{"compound": "monoclinic ZrO2", "space_group": "P21/c", "system": "Cl on O's site next to a vacancy of O, charge -2, spin 1/2, on the O site with 4 Zr at a mean 2.21 Å and the O site with 3 Zr at a mean 2.09 Å, about C1 symmetry, nucleus: Zr with 6 O at 2.06 to 2.26 Å, 3.47 Å from the atom with the most spin", "method": "r²SCAN on HSE06 geometries", "remark": "hardly checked against measurements for such a metal; the orbital term is left out, and may be large; the isotropic part lacks core polarization; in a test radical the isotropic part was over 25% off the all-electron value", "⁹¹Zr anisotropic hyperfine coupling constant b (A∥ = a + 2b) [MHz]": -4.35}